{"compound": "Al2SbAs", "space_group": "P-4m2", "system": "Nb on Al's site, an ordered alloy", "method": "DD-RSH-CAM", "remark": "spin-orbit coupling matters here, and is left out; less sure for a partly filled d or f shell", "transition level ε(+1/0) measured from the VBM [eV]": 0.27, "transition level ε(+1/0) measured down from the CBM [eV]": 1.15}
{"compound": "HfZrO4", "space_group": "Pc", "system": "Ta on Hf's site, net spin 2 μB at charge -1 and 1 μB at charge -2", "method": "HISS", "remark": "one charge is never the lowest (negative U); this method missed its lab check", "transition level ε(-1/-2) measured from the VBM [eV]": 6.14, "transition level ε(-1/-2) measured down from the CBM [eV]": 0.35}
{"compound": "4H-SiC", "space_group": "P6₃mc", "system": "B-on-Si substitution, 2b site, CN = 4 (C), d_avg = 1.89 Å", "method": "DD-RSH-CAM", "remark": "this method missed its lab check", "transition level ε(0/-1) measured from the VBM [eV]": 0.45, "transition level ε(0/-1) measured down from the CBM [eV]": 2.89, "measured": "SiC (4H, P63mc): defect level above the valence band 300 meV (for B, acceptor, shallowest level), defect level above the valence band 300 meV (for B, acceptor, shallowest site)"}
{"compound": "α-Al₂O₃", "system": "interstitial Pt atom, spin state with total moment 1 μB for defect charge +3 and 0 μB for defect charge +2", "method": "DD-r2SCAN", "remark": "the same atoms are lower as another defect", "transition level ε(+3/+2) measured from the VBM [eV]": 3.80, "transition level ε(+3/+2) measured down from the CBM [eV]": 6.35}
{"compound": "interstitially incorporated Ag in amorphous Si₃N₄", "system": "average of the lowest-energy sites of the cells", "method": "PBEsol on r2SCAN geometries", "remark": "not checked against measurements; a learned potential made the glass; the guest binds to a flaw of the glass in some cells; charge or spin leaves the guest in some cells; inside a band", "transition level ε(+2/+1) measured from the VBM [eV]": -0.52}
{"compound": "cubic TiSrO₃", "system": "As-on-O substitution", "method": "G₀W₀@r2SCAN + r2SCAN relaxation energies", "remark": "an unsure finite-size correction; a charge may not be stable; the host's gap is unsure; not converged with the cell's size; not checked against measurements", "transition level ε(+7/+6) measured from the VBM [eV]": 0.96}
{"compound": "Si", "system": "C–In defect pair (C_Si–In_Si), spin state with total moment 1 μB for defect charge 0 and 0 μB for defect charge -1", "method": "HSE06", "remark": "depends on the cell's size", "transition level ε(0/-1) measured from the VBM [eV]": 0.09, "transition level ε(0/-1) measured down from the CBM [eV]": 1.05}
{"compound": "ferroelectric TaLiO₃", "system": "Sr-on-Li substitution", "method": "HSE06", "remark": "a less sure level; may be too deep; the host's gap is unsure; this method missed its lab check", "transition level ε(+1/0) measured from the VBM [eV]": 5.20, "transition level ε(+1/0) measured down from the CBM [eV]": 0.22}
{"compound": "B-Nb₂O₅", "system": "Be-on-Nb substitution", "method": "r2SCAN with HSE06 band edges", "remark": "a charge may not be stable; the host's gap is unsure; the carriers probably lie mostly on the host's atoms", "transition level ε(+3/+2) measured from the VBM [eV]": 1.05, "transition level ε(+3/+2) measured down from the CBM [eV]": 3.01, "transition level ε(+2/+1) measured from the VBM [eV]": 1.12, "transition level ε(+2/+1) measured down from the CBM [eV]": 2.94}
{"compound": "baddeleyite-type HfO₂", "system": "N–Ta defect pair (N_O–Ta_Hf), most stable configuration of each charge state", "method": "DD-r2SCAN", "remark": "the pair may not be bound; its two charges lie on unlike sites or axes; not checked against measurements", "transition level ε(+3/0) measured from the VBM [eV]": 1.82, "dε(+3/0)/dP, referenced to the VBM [meV/GPa]": -3, "linear pressure coefficient of E_CBM − ε(+3/0) [meV/GPa]": 11}
{"compound": "ordered Ga₀.₅Al₀.₅Sb", "space_group": "P4̄m2", "system": "I-on-Sb substitution, atomically ordered alloy", "method": "r2SCAN+rVV10 with HSE06 band edges", "remark": "spin-orbit coupling matters here, and is left out", "transition level ε(+2/0) measured from the VBM [eV]": 0.88, "transition level ε(+2/0) measured down from the CBM [eV]": 0.21}
{"compound": "ZnGaInO₄", "space_group": "P2/m", "system": "Al–vacancy defect pair (Al_Ga–V_Ga), cation-ordered structure, total magnetic moment 1 μB for q = 0 and 0 μB for q = -1", "method": "DD-r2SCAN", "remark": "one charge is never the lowest (negative U)", "transition level ε(0/-1) measured from the VBM [eV]": 2.46, "transition level ε(0/-1) measured down from the CBM [eV]": 1.63}